Crystal & Symmetry & Case & Theory & Remark & Result \\
\hline
the gas-phase dissociative ionization e⁻ + SeCl(OtBu) → Se(OtBu) + Cl⁺ + 2 e⁻ & - & - & B2GP-PLYP-D3(BJ)//ωB97X-D3(BJ) & not checked against measurements & thermochemical onset at 0 K 15.44 eV \\
one Hf atom filling a single Zr vacancy 1.1 Å beneath the Si-terminated (021) facet of ZrSi₂ & - & axes c < a < b & rev-vdW-DF2 & - & height of the hafnium atom over the uppermost atoms of the pristine surface -1.12 angstrom; off-site relaxation distance of hafnium 0.03 angstrom; shortest d(Hf–Si) 2.72 angstrom; Bader charge of the hafnium atom 1.33 e; largest atomic displacement in the host lattice 0.04 angstrom \\
near-interface V_O–H defect in the m-HfO₂(001)/a-SiO₂ stack & - & 2.5 Å into the monoclinic HfO2 from interface 1 & HISS & one site in one model; the passivant doesn't stay bonded at the defect; a nearby site is lower; a lower state of another sort isn't counted; its depth differs with its charge; the same calculation in HSE06 missed its lab check & height of the +3/+1 charge-state transition level above the valence band maximum of monoclinic HfO₂ 3.26 eV \\
Sb at the bcc Mo Σ9 (221)[11̄0] symmetric tilt GB & - & most stable site, one solute atom per 0.89 nm² & r2SCAN & - & r_min(Sb–Mo) measured from the solute 2.84 angstrom; Bader partial charge of the Sb impurity atom -0.34 e; site volume of the Sb solute from Voronoi tessellation 19.8 Å³ \\
MgO (magnesia) & - & substitutional Sc impurity at the Mg site adjacent to a substitutional Sc impurity at the Mg site (ScMg–ScMg), in its lowest form at each charge & HSE06 & the pair may not be bound; not checked against measurements & double donor level (2+/+) above Ev 5.13 eV; rate of change with pressure of ET − EV for the (+2/+1) level -6 meV/GPa; linear pressure coefficient of E_CBM − ε(+2/+1) 70 meV/GPa \\
3C-SiC & F-43m & Al on Si's site next to Al on Si's site, 3C polytype, charge -1, spin 1/2, about C2v symmetry, nucleus: Si with 4 C at 1.85 to 1.89 Å, 3.57 Å from the atom with the most spin, mean of 4 alike & r2SCAN on HSE06 geometries & the isotropic part lacks core polarization & A_iso(²⁹Si) 8.33 MHz; ²⁹Si dipolar hyperfine coupling T (A∥ = a_iso + 2T) -0.23 MHz \\
cubic diamond (carbon) & - & substitutional Na (NaC), net spin 3 μB at charge 0 and 2 μB at charge -1 & DD-r2SCAN & the spin is unsure; such values missed their lab check & relaxation energy in charge state 0, from the equilibrium geometry of charge state -1 0.11 eV; SHR in charge state 0, from the geometry of charge state -1 4.4; 1D effective phonon energy ħΩ, charge 0, 0/-1 CCD 24 meV; relaxation energy in charge state -1, from the equilibrium geometry of charge state 0 0.19 eV; SHR in charge state -1, from the geometry of charge state 0 5.1; 1D effective phonon energy ħΩ, charge -1, 0/-1 CCD 37 meV \\
a-In–Ga–Zn–O with cation ratio In:Ga:Zn = 2:3:1 & - & O atom (neighbours Ga at 1.86 Å (which has 4 O), Ga at 2.06 Å (6 O), In at 2.20 Å (5 O), In at 2.23 Å (5 O)), defect-free, quenched sample 4 & HSE06 ΔSCF on r2SCAN geometries & not checked against measurements; a learned potential made the glass & ΔBE(O 1s) relative to the O mean in the defect-free film 0.60 eV \\
alpha-arsenic selenide & - & substitutional Ba impurity at the As site (BaAs), on the 4e site with 3 Se neighbours at a mean 2.42 Å & HSE06 & not checked against measurements & transition level (+/−) above Ev 0.96 eV; transition level (+/−) below Ec 1.08 eV \\
amorphous oxide of In and Ga in the atomic ratio 1:2 & - & In atom (with a share of the trapped electrons; neighbours O at 2.15, 2.21, 2.26, 2.41 and 2.58 Å; nearest metal Ga at 2.79 Å; 1.75 Å from the defect) at an O vacancy (charge 0; the missing O was bonded to 2 In and 1 Ga; nearest metals Ga at 1.5 Å, In at 1.8 Å, In at 2.3 Å, Ga at 3.4 Å and Ga at 3.4 Å) & r2SCAN & not checked against measurements; a learned potential made the glass; with the core hole its sign may differ & initial-state In 1s core-level binding energy shift relative to the In average in the defect-free film 0.49 eV; initial-state contribution to the In 1s binding energy shift, referenced to the same atom with no defect present 0.52 eV \\
reaction Ru(CH2CHCHCH2)(PhEt)* + O* → Ru(cyclo[C(CHCH3)CHCHCHCHCH])(CH2CHCHCH2)* + OH* on Ru(0001) precovered with 5.0 O per nm² & - & 1.59 nm² cell, PhEt: ethylbenzene & harmonic transition-state theory on RPBE//rev-vdW-DF2 & a pose with a barely broken bond is lower; an adsorbed state may be short-lived; may be too fast, as any rise to the separated fragments isn't counted & log10 k_fwd (s⁻¹ per site, unit coverages) at 200 °C 3.5; log10 k_fwd (s⁻¹ per site, unit coverages) at 300 °C 5.2; log10 k_fwd (s⁻¹ per site, unit coverages) at 400 °C 6.3 \\
amorphous In-Ga-Zn oxide (In:Ga:Zn = 2:1:1) & - & O atom (bonded to 1 In and 2 Ga; 2.61 Å from the defect) at an O vacancy (charge 0; the missing O was bonded to 1 In and 2 Ga; nearest metals In at 1.6 Å, Ga at 1.7 Å, Ga at 2.2 Å, Zn at 3.4 Å and Zn at 3.5 Å) & LAK on r2SCAN geometries & such values missed their lab check; a learned potential made the glass & ¹⁷O quadrupole coupling constant (C_Q) 4.68 MHz \\
P42/nmc tetragonal Hf₀.₅Zr₀.₅O₂ containing 6.25% calcium and 12.5% tantalum on the metal sites & - & stress-free, one quasi-random Hf13Zr13Ta4Ca2O64 cell & r2SCAN+rVV10 & the tetragonal cell is distorted, and is tetragonal only on average & effective CN of Ca 7.6; average length of bonds to Ca 2.353 angstrom; effective CN of O 3.0; average length of bonds to O 2.110 angstrom \\
the aqueous cleavage of the Si-Cl bond of Si(SiH3)3-Cl (a cluster model of silicon after a halogen's etch) by water & - & 1 further explicit water, in pure water, direct path with no adduct & DLPNO-CCSD(T)/CBS//B3LYP-D4 plus ωB97M-V/SMD solvation & this method missed its lab check; rough, as its top isn't a saddle; a lower path may exist & Gibbs free energy barrier at 25 °C (largest rise from the reactants or any preceding minimum) 98.6 kJ/mol; log10 k (Eyring, per bond, k in s⁻¹, 25 °C, pure water) -4.5 \\
monoclinic gallium(III) oxide & - & substitutional Pt impurity at the Ga site (PtGa), charge 0, spin 1/2, on the Ga site with 6 O at a mean 2.00 Å, about C1 symmetry, nucleus: Ga with 6 O at 1.93 to 2.13 Å, 3.13 Å from the atom with the most spin & DD-PBE0 on HSE06 geometries & - & ⁶⁹Ga quadrupole coupling constant 16.4 MHz; N↑ − N↓ in the atom's Voronoi cell -0.001 electrons \\
an N vacancy near the interface of SiO2 on Si3N4 (model 2) & - & 4.9 Å into the amorphous Si3N4 from interface 2, at a site bonded to 3 Si, Fermi level at the VBM of amorphous Si3N4, against N2 molecules & HSE06 & one site in one model; the carrier is trapped on other atoms nearby; its rebonding leaves an atom further out short of a bond; not checked against measurements & defect formation energy in charge state +2 0.19 eV \\